{"formula": "C14H11DyN2O11", "sg": "P-1", "xc": "r²SCAN+rVV10 shifted to the HSE06 gap", "remark": "4f levels left out", "direct absorption edge (α = 1 μm⁻¹) [eV]": 3.93, "theoretical energy difference ΔE (absorption onset minus band gap) [eV]": 0.08, "direct absorption edge (α = 10 μm⁻¹) [eV]": 4.03, "α at 589 nm (direct transitions only) [per μm]": 0.00, "ideal solar cell efficiency for a 0.5 μm thick absorber with direct absorption only [%]": 0.1}
{"formula": "SrV2O6", "sg": "C2/m", "xc": "r²SCAN shifted to the HSE06 gap", "direct absorption edge (α = 1 μm⁻¹) [eV]": 4.16, "theoretical energy difference ΔE (absorption onset minus band gap) [eV]": 0.16, "direct absorption edge (α = 10 μm⁻¹) [eV]": 4.35, "α at 589 nm (direct transitions only) [per μm]": 0.00, "ideal solar cell efficiency for a 0.5 μm thick absorber with direct absorption only [%]": 0.0}
{"formula": "Zr(AsO4)F", "sg": "C2/m", "xc": "r²SCAN shifted to the HSE06 gap", "direct absorption edge (α = 1 μm⁻¹) [eV]": 6.61, "theoretical energy difference ΔE (absorption onset minus band gap) [eV]": 0.11, "direct absorption edge (α = 10 μm⁻¹) [eV]": 6.86, "α at 589 nm (direct transitions only) [per μm]": 0.00, "ideal solar cell efficiency for a 0.5 μm thick absorber with direct absorption only [%]": 0.0}
{"formula": "Cs2BaCeF8", "sg": "I-4m2", "xc": "r²SCAN shifted to the HSE06 gap", "direct absorption edge (α = 1 μm⁻¹) [eV]": 4.56, "theoretical energy difference ΔE (absorption onset minus band gap) [eV]": 0.01, "direct absorption edge (α = 10 μm⁻¹) [eV]": 4.61, "α at 589 nm (direct transitions only) [per μm]": 0.00, "ideal solar cell efficiency for a 0.5 μm thick absorber with direct absorption only [%]": 0.0}
{"formula": "CsK2Na3Cl6", "sg": "C2/m", "xc": "r²SCAN+rVV10 shifted to the HSE06 gap", "direct absorption edge (α = 1 μm⁻¹) [eV]": 6.34, "theoretical energy difference ΔE (absorption onset minus band gap) [eV]": 0.10, "direct absorption edge (α = 10 μm⁻¹) [eV]": 7.07, "α at 589 nm (direct transitions only) [per μm]": 0.00, "ideal solar cell efficiency for a 0.5 μm thick absorber with direct absorption only [%]": 0.0}
{"formula": "NaSnBrF2", "sg": "P21/m", "xc": "r²SCAN shifted to the HSE06 gap", "direct absorption edge (α = 1 μm⁻¹) [eV]": 4.23, "theoretical energy difference ΔE (absorption onset minus band gap) [eV]": 0.09, "direct absorption edge (α = 10 μm⁻¹) [eV]": 4.51, "α at 589 nm (direct transitions only) [per μm]": 0.00, "ideal solar cell efficiency for a 0.5 μm thick absorber with direct absorption only [%]": 0.0}
{"formula": "ScOI", "sg": "C2/m", "xc": "r²SCAN+rVV10 shifted to the HSE06 gap", "direct absorption edge (α = 1 μm⁻¹) [eV]": 3.92, "theoretical energy difference ΔE (absorption onset minus band gap) [eV]": 0.83, "direct absorption edge (α = 10 μm⁻¹) [eV]": 4.42, "α at 589 nm (direct transitions only) [per μm]": 0.00, "ideal solar cell efficiency for a 0.5 μm thick absorber with direct absorption only [%]": 0.3}
{"formula": "SrZn(CO3)2", "sg": "R-3", "xc": "r²SCAN shifted to the HSE06 gap", "direct absorption edge (α = 1 μm⁻¹) [eV]": 6.80, "theoretical energy difference ΔE (absorption onset minus band gap) [eV]": 0.71, "direct absorption edge (α = 10 μm⁻¹) [eV]": 7.45, "α at 589 nm (direct transitions only) [per μm]": 0.00, "ideal solar cell efficiency for a 0.5 μm thick absorber with direct absorption only [%]": 0.0}
{"formula": "Bi3SBr7", "sg": "P3m1", "xc": "r²SCAN+rVV10 shifted to the HSE06 gap", "direct absorption edge (α = 1 μm⁻¹) [eV]": 3.22, "theoretical energy difference ΔE (absorption onset minus band gap) [eV]": 0.25, "direct absorption edge (α = 10 μm⁻¹) [eV]": 3.50, "α at 589 nm (direct transitions only) [per μm]": 0.00, "ideal solar cell efficiency for a 0.5 μm thick absorber with direct absorption only [%]": 2.5}
{"formula": "C19H13BrO3S", "sg": "P-1", "xc": "r²SCAN+rVV10 shifted to the HSE06 gap", "direct absorption edge (α = 1 μm⁻¹) [eV]": 3.59, "theoretical energy difference ΔE (absorption onset minus band gap) [eV]": 0.05, "direct absorption edge (α = 10 μm⁻¹) [eV]": 3.74, "α at 589 nm (direct transitions only) [per μm]": 0.00, "ideal solar cell efficiency for a 0.5 μm thick absorber with direct absorption only [%]": 0.9}
{"formula": "Al2TiI4Br4", "sg": "C2/m", "xc": "r²SCAN+U+rVV10 shifted to the HSE06 gap", "direct absorption edge (α = 1 μm⁻¹) [eV]": 4.07, "theoretical energy difference ΔE (absorption onset minus band gap) [eV]": 1.13, "direct absorption edge (α = 10 μm⁻¹) [eV]": 4.25, "α at 589 nm (direct transitions only) [per μm]": 0.00, "ideal solar cell efficiency for a 0.5 μm thick absorber with direct absorption only [%]": 0.6}
{"formula": "C10H18N2O7Zn", "sg": "P-1", "xc": "r²SCAN+rVV10 shifted to the HSE06 gap", "direct absorption edge (α = 1 μm⁻¹) [eV]": 4.83, "theoretical energy difference ΔE (absorption onset minus band gap) [eV]": 0.01, "direct absorption edge (α = 10 μm⁻¹) [eV]": 4.92, "α at 589 nm (direct transitions only) [per μm]": 0.00, "ideal solar cell efficiency for a 0.5 μm thick absorber with direct absorption only [%]": 0.0}
{"formula": "KDyO2", "sg": "R-3m", "xc": "r²SCAN shifted to the HSE06 gap", "remark": "4f levels left out", "direct absorption edge (α = 1 μm⁻¹) [eV]": 5.66, "theoretical energy difference ΔE (absorption onset minus band gap) [eV]": 0.13, "direct absorption edge (α = 10 μm⁻¹) [eV]": 5.76, "α at 589 nm (direct transitions only) [per μm]": 0.00, "ideal solar cell efficiency for a 0.5 μm thick absorber with direct absorption only [%]": 0.0}
{"formula": "MnAl2I8", "sg": "C2/m", "xc": "r²SCAN+U+rVV10 shifted to the HSE06 gap", "direct absorption edge (α = 1 μm⁻¹) [eV]": 3.86, "theoretical energy difference ΔE (absorption onset minus band gap) [eV]": 0.24, "direct absorption edge (α = 10 μm⁻¹) [eV]": 4.45, "α at 589 nm (direct transitions only) [per μm]": 0.00, "ideal solar cell efficiency for a 0.5 μm thick absorber with direct absorption only [%]": 0.2}
{"formula": "Rb3NdTb2S6", "sg": "C2/m", "xc": "r²SCAN+rVV10 shifted to the HSE06 gap", "remark": "4f levels left out", "direct absorption edge (α = 1 μm⁻¹) [eV]": 3.71, "theoretical energy difference ΔE (absorption onset minus band gap) [eV]": 0.56, "direct absorption edge (α = 10 μm⁻¹) [eV]": 3.80, "α at 589 nm (direct transitions only) [per μm]": 0.00, "ideal solar cell efficiency for a 0.5 μm thick absorber with direct absorption only [%]": 0.5}
{"formula": "Cs2LiCr(CN)6", "sg": "P21/c", "xc": "r²SCAN shifted to the HSE06 gap", "direct absorption edge (α = 1 μm⁻¹) [eV]": 4.86, "theoretical energy difference ΔE (absorption onset minus band gap) [eV]": 0.18, "direct absorption edge (α = 10 μm⁻¹) [eV]": 5.90, "α at 589 nm (direct transitions only) [per μm]": 0.00, "ideal solar cell efficiency for a 0.5 μm thick absorber with direct absorption only [%]": 0.0}
{"formula": "ordered K0.5Na0.5NbO3", "sg": "Pm", "xc": "r²SCAN shifted to the HSE06 gap", "direct absorption edge (α = 1 μm⁻¹) [eV]": 4.33, "theoretical energy difference ΔE (absorption onset minus band gap) [eV]": 0.98, "direct absorption edge (α = 10 μm⁻¹) [eV]": 4.55, "α at 589 nm (direct transitions only) [per μm]": 0.00, "ideal solar cell efficiency for a 0.5 μm thick absorber with direct absorption only [%]": 0.0}
{"formula": "FrK2I3", "sg": "P-3m1", "xc": "r²SCAN+rVV10 shifted to the HSE06 gap", "direct absorption edge (α = 1 μm⁻¹) [eV]": 4.72, "theoretical energy difference ΔE (absorption onset minus band gap) [eV]": 0.04, "direct absorption edge (α = 10 μm⁻¹) [eV]": 5.55, "α at 589 nm (direct transitions only) [per μm]": 0.00, "ideal solar cell efficiency for a 0.5 μm thick absorber with direct absorption only [%]": 0.0}
{"formula": "Ca2Ag3TaO6", "sg": "C2/m", "xc": "r²SCAN shifted to the HSE06 gap", "direct absorption edge (α = 1 μm⁻¹) [eV]": 3.46, "theoretical energy difference ΔE (absorption onset minus band gap) [eV]": 0.23, "direct absorption edge (α = 10 μm⁻¹) [eV]": 4.29, "α at 589 nm (direct transitions only) [per μm]": 0.00, "ideal solar cell efficiency for a 0.5 μm thick absorber with direct absorption only [%]": 1.6}
{"formula": "Ba2CdS2F2", "sg": "P-4m2", "xc": "r²SCAN shifted to the HSE06 gap", "direct absorption edge (α = 1 μm⁻¹) [eV]": 3.41, "theoretical energy difference ΔE (absorption onset minus band gap) [eV]": 0.06, "direct absorption edge (α = 10 μm⁻¹) [eV]": 4.26, "α at 589 nm (direct transitions only) [per μm]": 0.00, "ideal solar cell efficiency for a 0.5 μm thick absorber with direct absorption only [%]": 1.6}
{"formula": "Ba3La4O9", "sg": "R3", "xc": "r²SCAN shifted to the HSE06 gap", "direct absorption edge (α = 1 μm⁻¹) [eV]": 4.89, "theoretical energy difference ΔE (absorption onset minus band gap) [eV]": 0.51, "direct absorption edge (α = 10 μm⁻¹) [eV]": 5.45, "α at 589 nm (direct transitions only) [per μm]": 0.00, "ideal solar cell efficiency for a 0.5 μm thick absorber with direct absorption only [%]": 0.0}
{"formula": "C12H16FNO4", "sg": "P-1", "xc": "r²SCAN+rVV10 shifted to the HSE06 gap", "direct absorption edge (α = 1 μm⁻¹) [eV]": 4.71, "theoretical energy difference ΔE (absorption onset minus band gap) [eV]": 0.00, "direct absorption edge (α = 10 μm⁻¹) [eV]": 4.79, "α at 589 nm (direct transitions only) [per μm]": 0.00, "ideal solar cell efficiency for a 0.5 μm thick absorber with direct absorption only [%]": 0.0}
{"formula": "In2ThBr6", "sg": "C2/c", "xc": "r²SCAN+rVV10 shifted to the HSE06 gap", "direct absorption edge (α = 1 μm⁻¹) [eV]": 3.62, "theoretical energy difference ΔE (absorption onset minus band gap) [eV]": 0.12, "direct absorption edge (α = 10 μm⁻¹) [eV]": 3.94, "α at 589 nm (direct transitions only) [per μm]": 0.00, "ideal solar cell efficiency for a 0.5 μm thick absorber with direct absorption only [%]": 0.8}
{"formula": "TlUH2F8", "sg": "P-1", "xc": "r²SCAN+rVV10 shifted to the HSE06 gap", "direct absorption edge (α = 1 μm⁻¹) [eV]": 5.94, "theoretical energy difference ΔE (absorption onset minus band gap) [eV]": 1.67, "direct absorption edge (α = 10 μm⁻¹) [eV]": 7.63, "α at 589 nm (direct transitions only) [per μm]": 0.00, "ideal solar cell efficiency for a 0.5 μm thick absorber with direct absorption only [%]": 0.0}